Simulation summary

rev-vdW-DF2//r2SCAN+rVV10 predicts that the reaction O-H* + Hf(MeCp)2Me(OMe) → O-Hf(MeCp)2(OMe)* + CH4 (Hf(MeCp)2Me(OMe) = methoxo(methyl)bis(methylcyclopentadienyl)hafnium) at a full inhibitor layer of acetylacetone (enol) (bound by Hacac + OH* → C5H7O2* + H2O; 3.3 per nm²) on amorphous HfO$_{2}$ with 6.7 OH/nm² (1.19 nm² cell) (remark: not checked against measurements; a surface atom is drawn up, over an unknown barrier; one patch of a glass that a learned potential made) has an energy change of reaction from isolated reactants to adsorbed products of 0.20 eV. HSE06 on r2SCAN geometries predicts that a Ga atom (bonded to 4 O at 1.84 to 1.89 Å) in low-density amorphous InGaZnO$_{4}$ (5.53 g/cm³) (defect-free, quenched sample 4) (remark: such values missed their lab check; a learned potential made the glass) has a C_Q (e²qQ/h) of ⁷¹Ga of 15.1 MHz. PBEsol ΔSCF on r2SCAN+rVV10 geometries predicts that a Hf atom (in C10H26HfN3; bonded to 3 N, and to 2 O of the surface) of the adsorbed product of the step O-Hf(NEt2)3* → O-Hf(NHEt)(NEt2)2* + CH2=CH2 (earlier: Hf(NEt2)4 binds at O-H and loses NEt2 as HNEt2) on α-cristobalite SiO2(101) with 4.9 single silanols per nm² (coverage 0.61 per nm²) (remark: its lab check passed, but had no case like this; its calibration, in a metal, may not carry over; the product may have lower forms; less sure for a transition metal in a compound) has a Hf 4f7/2 core-electron binding energy (CEBE) from the adsorbate-free substrate's vacuum level on a scale anchored to one measured line of 20.61 eV. LAK on r2SCAN geometries predicts that a hydroxyl's H at an O vacancy holding two H (charge +2) in amorphous 2:1:2 indium-gallium-zinc oxide (remark: such values missed their lab check, which had only other elements; a learned potential made the glass; some sites aren't minima in HSE06) has an average absolute value of C_Q(²H) across 4 sites of 0.194 MHz, a lowest absolute value of C_Q(²H) across 4 sites of 0.149 MHz, a maximum magnitude of the ²H quadrupolar coupling constant C_Q over 4 sites of 0.234 MHz and a site-to-site variation in the absolute ²H quadrupole coupling constant C_Q (1σ, 4 sites) of 0.038 MHz. r2SCAN+rVV10//rev-vdW-DF2 gives the reaction Mo((CH3)3CN)2(N(CH3)2)2* → Mo((CH3)3CN)2(CH3NCH2)(N(CH3)2)* + H* on Mo(110) (remark: this method puts whole depositions too far uphill) a reaction energy at infinite separation of the adsorbed species of -0.96 eV. transition-state theory on r2SCAN+rVV10 predicts that the reaction [C6H17N2Si]* + HfCp(NMe2)3 → NMe2* + [C6H17N2Si]Hf(C5H5)(NMe2)2* (HfCp(NMe2)3 = (cyclopentadienyl)tris(dimethylamido)hafnium) at a full inhibitor layer of bis(dimethylamino)dimethylsilane (bound by SiMe2(NMe2)2 → SiC6H17N2* + ½ H2; 1.9 per nm²) on Ru(0001) (clean surface) (1.57 nm² cell, gas at 10 Pa) (remark: not checked against measurements; a structure isn't fully relaxed; from a constrained structure, not a true saddle; with estimated vibrations) has a log10 of the attempt frequency for reaction from the adsorbed state in s⁻¹ at 250 °C of 8.4 and a log10 of the rate constant from the adsorbed state in s⁻¹ at 250 °C of -21.5. r2SCAN molecular dynamics predicts that one impact of a neutral 25 eV He atom on adsorbate-free W(100) (incident along the normal, on a line that passes 1.08 Å from W at the top and 1.44 Å from W 1.5 Å below the top, slab at 0 K, depths below the host's highest atom, negative above it) (remark: one trajectory, not a mean) has an E$_{kin}$,proj(t = 0.4 fs) of 24.97 eV, an E$_{kin}$,proj(t = 2.2 fs) of 24.90 eV, an E$_{kin}$,proj(t = 4.1 fs) of 24.70 eV, an E$_{kin}$,proj(t = 6 fs) of 23.86 eV, an E$_{kin}$,proj(t = 8 fs) of 18.94 eV and an E$_{kin}$,proj(t = 10.2 fs) of 18.42 eV. PBEsol predicts that Ti-substituted Pca2₁ Hf$_{0.5}$Zr$_{0.5}$O$_{2}$, 6.25% of cation sites ((001) film at -3% biaxial strain, one quasi-random Hf15Zr15Ti2O64 cell) (remark: not checked against measurements) has an a-axis lattice constant of 5.077 Å, a unit-cell parameter b of 4.864 Å and a c lattice parameter of 5.147 Å. HSE06 gives interstitial Ru in anatase TiO2 (I41/amd) (with the pure elements as reservoirs) (remark: a lower state may be missing; an unsure finite-size correction; the guest may have taken a host atom's site; a hybrid suits this metal reservoir poorly; not checked against measurements) a charge-state +6 formation energy (E$_{F}$ at the VB maximum) of -11.21 eV. r2SCAN+rVV10 gives wurtzite GaN with 33.3% Y on the cation sublattice ((0001) film at -2% biaxial strain, one quasi-random Ga32Y16N48 cell, single domain) (remark: not checked against measurements) a piezoelectric coefficient e$_{33}$ of 1.32 C/m2, a piezoelectric coefficient e$_{31}$ of -0.80 C/m2, a piezoelectric coefficient e$_{15}$ of -0.59 C/m2 and an effective e$_{31}$ of a clamped film of -1.48 C/m2. r2SCAN+rVV10 gives the etch step (*Si)2Si(OH)2 + HF(g) → (*Si)SiF(OH)2 + *SiH (HF breaking the Si-Si back bond; once the site has reacted with 1 H2O) on Si(111), with one H on each top Si atom (1.15 nm² cell) a ΔZPE of activation from the adsorbed state of -0.16 eV, a zero-point correction to the apparent activation barrier, measured from the separated reactants of -0.06 eV, a zero-point energy correction to the pre-reaction adsorption energy of 0.1 eV and a zero-point correction to ΔE$_{r}$, infinitely separated reactants to product of 0.02 eV. PBEsol gives rock-salt Al$_{0.83}$Sc$_{0.17}$N doped with 8.33 at.% Gd (cation basis) (stress-free, one quasi-random Al36Sc8Gd4N48 cell) (remark: the same calculation in r2SCAN+rVV10 missed its lab check) a total energy difference with respect to the wurtzite phase of 175.9 meV per formula unit. scalar-relativistic r2SCAN gives a neutral B atom interacting with a neutral Ga atom in vacuum (lowest electronic state found) a highest occupied one-electron energy level at an internuclear separation of 0.35 Å of -7.81 eV, a highest occupied one-electron energy level at an internuclear separation of 0.4 Å of -7.67 eV, a highest occupied one-electron energy level at an internuclear separation of 0.45 Å of -7.36 eV, a highest occupied one-electron energy level at an internuclear separation of 0.5 Å of -6.90 eV, a highest occupied one-electron energy level at an internuclear separation of 0.6 Å of -6.10 eV and a highest occupied one-electron energy level at an internuclear separation of 0.7 Å of -6.04 eV. harmonic transition-state theory on RPBE//rev-vdW-DF2 gives surface decomposition of CH$_{2}$CC* to CHCC* + H* on the Si termination of CoSi$_{2}$(111) a log10 of the forward rate constant in s⁻¹ at 200 °C of 1.8, a log10 of the forward rate constant in s⁻¹ at 300 °C of 3.8, a log10 of the forward rate constant in s⁻¹ at 400 °C of 5.2 and a log10 k$_{b}$ (s⁻¹ per site, unit coverages) at 300 °C of 7.4. ωB97M-V//r2SCAN+rVV10 gives the reaction Zn* + SiBr4(g) → [1 Si in Zn's place, with 2 Br adsorbed]* + ZnBr2(g) at a top Zn atom (originally bonded to 3 O) on clean (10$\bar{1}$0) facet of wurtzite-structure ZnO (1.34 nm² cell) (remark: not checked against measurements) a ΔE$_{conv}$ of -4.05 eV. HSE06-D3(BJ)//r2SCAN+rVV10 predicts that the reaction O-H* + MoCl5 → O-MoCl4* + HCl at a full inhibitor layer of ethanol (bound by EtOH + OH* → C2H5O* + H2O; 5.4 per nm²) on amorphous Al$_{2}$O$_{3}$ with 7.2 OH/nm² (1.11 nm² cell) (remark: not checked against measurements; one patch of a glass that a learned potential made; the slab has a lower form) has an E(separated products) − E(separated reactants) of -0.20 eV.